First-principles data

Hf2Mn3Al (No. 194) was studied in r2SCAN, where its density equals 9.34 g/cm³, its energy above competing phases equals 2 meV/atom, its cohesive energy equals 4.62 eV/atom and its states at Fermi level equals 0.65 per eV per atom. GeTa2O7 (No. 62) was studied in r2SCAN+rVV10, where its density equals 7.47 g/cm³, its energy above competing phases equals 52 meV/atom and its cohesive energy equals 6.78 eV/atom. Within r2SCAN, Ge2WO5 (No. 14) is found to have a density of 5.36 g/cm³, an energy above competing phases of 216 meV/atom and a cohesive energy of 5.37 eV/atom. FeGa2 (No. 139) was studied in r2SCAN, where its density equals 8.06 g/cm³, its cohesive energy equals 3.40 eV/atom and its states at Fermi level equals 0.049 per eV per atom. BaHfSnTe5 (No. 139) was studied in r2SCAN, where its density equals 6.52 g/cm³, its energy above competing phases equals 247 meV/atom, its cohesive energy equals 3.62 eV/atom and its states at Fermi level equals 0.38 per eV per atom. Within r2SCAN, VNi9In2 (No. 123) is found to have a density of 9.28 g/cm³, an energy above competing phases of 77 meV/atom, a cohesive energy of 4.35 eV/atom and a states at Fermi level of 1.00 per eV per atom. Within r2SCAN+U, SrCa7V6O14 (R-3) is found to have a density of 4.38 g/cm³ and an energy above competing phases of 66 meV/atom. BaMgVF6 (No. 66) was studied in r2SCAN+U, where its density equals 4.08 g/cm³ and its energy above competing phases equals 32 meV/atom. La2MnIrN4 (No. 11) was studied in r2SCAN, where its density equals 8.04 g/cm³, its energy above competing phases equals 169 meV/atom, its cohesive energy equals 5.52 eV/atom and its states at Fermi level equals 0.24 per eV per atom. InGeSb (No. 12) was studied in r2SCAN+rVV10, where its density equals 5.65 g/cm³, its energy above competing phases equals 136 meV/atom, its cohesive energy equals 3.17 eV/atom and its states at Fermi level equals 0.07 per eV per atom. GaNbWS5 (No. 1) was studied in r2SCAN+rVV10, where its density equals 5.39 g/cm³ and its energy above competing phases equals 41 meV/atom. Within r2SCAN, YNbF6 (C2/m) is found to have a density of 4.13 g/cm³, an energy above competing phases of 85 meV/atom and a cohesive energy of 5.69 eV/atom. SrIn2GeO6 (No. 14) was studied in r2SCAN, where its density equals 5.70 g/cm³, its energy above competing phases equals 91 meV/atom and its cohesive energy equals 4.87 eV/atom. Ba2HfOS3 (No. 63) was studied in r2SCAN, where its density equals 5.47 g/cm³, its energy above competing phases equals 0 meV/atom and its cohesive energy equals 5.80 eV/atom. Within r2SCAN, GaNbWO6 (P-421m) is found to have a density of 7.49 g/cm³, an energy above competing phases of 41 meV/atom and a cohesive energy of 6.18 eV/atom. Within r2SCAN+rVV10, HgNiSe2 (No. 12) is found to have a density of 8.21 g/cm³, an energy above competing phases of 45 meV/atom, a cohesive energy of 3.05 eV/atom and a states at Fermi level of 0.20 per eV per atom. Sc2GaTiO5 (No. 13) was studied in r2SCAN+U, where its density equals 4.12 g/cm³, its energy above competing phases equals 73 meV/atom and its states at Fermi level equals 0.05 per eV per atom. Mg6As (No. 123) was studied in r2SCAN, where its density equals 2.22 g/cm³, its energy above competing phases equals 174 meV/atom, its cohesive energy equals 1.99 eV/atom and its states at Fermi level equals 0.32 per eV per atom. Zr9C (No. 164) was studied in r2SCAN, where its density equals 6.36 g/cm³, its energy above competing phases equals 23 meV/atom, its cohesive energy equals 6.08 eV/atom and its states at Fermi level equals 0.67 per eV per atom. marcasite-type MnSb2 was studied in r2SCAN, where its density equals 6.85 g/cm³, its energy above competing phases equals 34 meV/atom, its cohesive energy equals 2.90 eV/atom and its states at Fermi level equals 0.34 per eV per atom. Within r2SCAN+rVV10, FeGeTe3 (No. 31) is found to have a density of 7.00 g/cm³, an energy above competing phases of 44 meV/atom and a cohesive energy of 3.34 eV/atom. CoRhS3 (No. 148) was studied in r2SCAN, where its density equals 5.65 g/cm³, its energy above competing phases equals 27 meV/atom and its cohesive energy equals 4.33 eV/atom. TiV5O8 (No. 8) was studied in r2SCAN+U, where its density equals 4.67 g/cm³. MgSc2O4 (No. 2) was studied in r2SCAN+U, where its density equals 3.76 g/cm³.